DFT results

| compound | space group | case | functional | remark | result |
|---|---|---|---|---|---|
| single gas-phase pair of neutral Cr and Ga atoms | - | zero of energy at infinitely separated atoms, lowest electronic state obtained | scalar-relativistic PBE0 | not checked against measurements | pair potential V(r) at r = 0.6 Å 651.0 eV; pair potential V(r) at r = 0.7 Å 381.2 eV; pair potential V(r) at r = 0.8 Å 237.0 eV; pair potential V(r) at r = 0.9 Å 150.8 eV; pair potential V(r) at r = 1 Å 96.11 eV; pair potential V(r) at r = 1.1 Å 61.66 eV |
| (101) surface of α-cristobalite SiO$_2$ with a single-silanol density of 4.9 nm⁻² | - | O atom (in BCl3HHfO2; bonded to H, B and Hf) of the adsorbed product of the step B-O-H* + HfCl4 → B-O-HfCl3* + HCl (earlier: BCl3 binds at O-H and loses Cl as HCl, then H2O replaces the grafted group's Cl with OH, releasing HCl (twice)), adsorbed at an areal density of 0.61/nm² | HSE06 ΔSCF on r2SCAN+rVV10 geometries | its lab check passed, but had no case like this; the product may have lower forms | BE(O 1s) relative to E$_{vac}$ of the surface prior to adsorption (single-line experimental calibration) 539.49 eV; O 1s chemical shift referenced to the substrate's own O 1s line 1.54 eV |
| (0001) facet of a graphite crystal | - | one impact of a neutral 14 eV Ar atom, incident angle 45° (0° = normal), undeflected path 2.00 Å from one C and 1.01 Å from a second, both in the topmost layer, sample at 0 K | r2SCAN molecular dynamics | not checked against measurements; one trajectory, not a mean | number of substrate bonds left broken 0.00 |
| gas-phase reaction SiMe2(NMe2)2 + NH3 → SiMe(NH2)(NMe2)2 + CH4 | - | - | PBE0-D3(BJ) | not checked against measurements; the barrier from the reactants' complex may be much higher | single-step enthalpy of the transition state relative to separated reactants at 298 K 207.3 kJ mol⁻¹; single-step activation entropy from isolated reactants at T = 298 K, p = 1 bar -162 J/(mol K) |
| the reaction Ru(tmm)(CO)3(g) + 11 O3(g) → Ru(s) + 7 CO2(g) + 3 H2(g) + 11 O2(g) | - | tmm: trimethylenemethane | ωB97M(2) with measured sublimation enthalpies | the same calculation in ωB97M-V missed its lab check | heat of reaction at 298 K (ΔH) -44.11 eV |
| the gas-phase reaction MoCp(allyl)(CO)2 + H2 → Mo(allyl)H(CO)2 + CpH | - | - | transition-state theory on ωB97M-V//PBE0-D3(BJ) | not checked against measurements; the saddle lies below the separated products; oxidative addition wasn't searched | log10 of the pseudo-first-order rate coefficient (s⁻¹) at 200 °C under 100 Pa of the co-reactant -22.2; log10 of the pseudo-first-order rate coefficient (s⁻¹) at 300 °C under 100 Pa of the co-reactant -17.5; log10 of the pseudo-first-order rate coefficient (s⁻¹) at 400 °C under 100 Pa of the co-reactant -14.2 |
| AlN | - | $\mathrm{V_{N}}$-$\mathrm{O_{N}}$ complex, charge +1, spin 1/2, about Cs symmetry, nucleus: N with 4 Al at 1.87 to 1.90 Å, 3.68 Å from the atom with the most spin, mean of 2 alike | HSE06 | - | ¹⁴N HFC principal value A$_{ii}$ (lowest in magnitude) 7.08 MHz; ¹⁴N HFC principal value A$_{ii}$ (second largest in magnitude) 7.16 MHz; ¹⁴N hyperfine A-tensor eigenvalue with the largest absolute value 10.7 MHz; core contribution to A$_{iso}$(¹⁴N) -0.96 MHz |
| proton bound to O at the 180° domain wall on (100) in tetragonal PbTiO3 | - | film lattice parameters a and b pinned to SrTiO$_3$, defect charge +1, on site (0, 0.5, 0.5) of the non-polar prototype cell, one defect in every 65 Å² of wall plane | PBEsol on r2SCAN+rVV10 geometries | not checked against measurements; uncorrected for its images' field, which can attract the wall | binding energy of the defect to the domain wall, positive for attraction 0.197 eV; magnitude of ΔE between the domains on either side of the wall 0.008 eV |
| Sn_6/hydroxylated α-Al$_2$O$_3$(0001) with 15.3 μ-OH per nm² | - | lowest-lying isomer found, unreacted with the support | r2SCAN+rVV10 | this method missed its lab check | cluster binding energy per atom vs. separated adatoms on the surface (positive = bound) 1.48 eV; average energy per atom needed to remove all atoms of the cluster from the surface to vacuum as free atoms 2.86 eV; splitting energy into 4-atom + 2-atom adsorbed clusters 2.40 eV; splitting energy into 3-atom + 3-atom adsorbed clusters 3.84 eV |
| an isolated pair of neutral Ne and La atoms | - | lowest electronic state found, relative to the separate atoms | scalar-relativistic Hartree-Fock | not checked against measurements | pair potential V(r) at r = 0.5 Å 1060.6 eV; pair potential V(r) at r = 0.6 Å 625.1 eV; pair potential V(r) at r = 0.7 Å 383.5 eV; pair potential V(r) at r = 0.8 Å 233.4 eV; pair potential V(r) at r = 0.9 Å 143.8 eV; pair potential V(r) at r = 1 Å 91.42 eV |
| Si | #227 | ordered B-for-Si substitution (1 per 16 Si sites), electrically neutral F$\bar{4}$3m cell of Si$_{15}$B, shear loading along [11$\bar{2}$] on (111), fully relaxed apart from the imposed shear | r2SCAN | - | shear-induced dilatation at 1.4% shear strain 0.0 %; shear-induced dilatation at 3.5% shear strain 0.0 %; shear-induced dilatation at 7% shear strain -0.1 %; shear-induced dilatation at 10.5% shear strain -0.3 %; shear-induced dilatation at 14% shear strain -0.5 %; shear-induced dilatation at 17.5% shear strain -0.8 % |
| aqueous-phase ligand exchange between [GaF$_3$(H$_2$O)$_3$] and F⁻ yielding [GaF$_4$(H$_2$O)$_2$]⁻ + H$_2$O | - | - | PBE0-D3(BJ)/SMD//B3LYP-D4 with 12 explicit outer waters | the same calculation in ωB97M-V/SMD missed its lab check; the method's mean absolute error on like measurements is 2.2 log units | decadic logarithm of the complexation constant at 25 °C 1.9 |
| zinc-blende InP | F-43m | interstitial P, charge +2, spin 1/2, about C3v symmetry, nucleus: P with 4 In at 2.56 to 2.57 Å, 3.19 Å from the atom with the most spin | r2SCAN on HSE06 geometries | this charge is never the stable one | Voronoi spin population of the atom 0.012 electrons |
| Mo(110) surface with a 1/2 ML (2×1) oxygen overlayer in threefold sites | - | Xe atom (no bond to the surface) of reacted XeF2 (split into Xe (with no bond to the surface) and 2 × F (on Mo)), adsorbed at an areal density of 0.89/nm² | PBEsol ΔSCF on r2SCAN+rVV10 geometries | its lab check passed, but had no case like this; other products may be lower | Fermi-referenced Xe 3d5/2 XPS binding energy calibrated to a single measured peak 669.79 eV |
| underdense amorphous InGaZnO$_4$ of density 5.24 g/cm³ | - | O atom (bonded to 4 In; 3.55 Å from the defect) at an O vacancy holding one H (charge -1; as H on metal; the missing O was bonded to 2 In and 1 Zn; nearest metals In at 1.6 Å, In at 1.8 Å, Zn at 2.2 Å, Zn at 2.6 Å and In at 3.4 Å) | r2SCAN | not checked against measurements; a learned potential made the glass; metals trap two of the electrons, and in HSE06 such forms are almost never as stable as charge +1; without the cell's charged background, about 0.2 eV higher per unit of positive charge; with the core hole its sign may differ | initial-state O 1s binding energy relative to the average for oxygen in the defect-free film 0.32 eV; defect-induced initial-state shift in the O 1s binding energy of the same atom 0.08 eV |
| gas-phase reaction SeH(OiPr) → SeH(OH) + propene | - | - | r2SCAN-D4//PBE0-D3(BJ) | not checked against measurements | reaction enthalpy ΔH$_r$ at T = 298 K 77.3 kJ mol⁻¹ |